DFT results

When RbIrGe in #63 is calculated with DFT (r2SCAN), the mass per unit volume is 5.79 g/cm3, the energy above the convex hull of competing phases is -112 meV per atom, the cohesive energy (E$_{coh}$) is 4.25 eV/atom and the DOS at E$_F$ is 0.26 per eV per atom.
When 30 nm of Ge with 3.1×10²⁰ cm⁻³ Ga on 3×10¹⁷ cm⁻³ As, after 0.19 s at 750 °C is calculated with VASP (LDA), the surface active concentration C$_{act}$ is 29.4 10¹⁹ cm⁻³.
When Ca$_2$(PO$_4$)Br in #57 is calculated with DFT (r2SCAN), the net spin moment is 0.00 μB per atom.
We ran DFT (r2SCAN) on DyIrSi$_3$ in #107 and found that its bulk modulus B$_0$ is 141 GPa.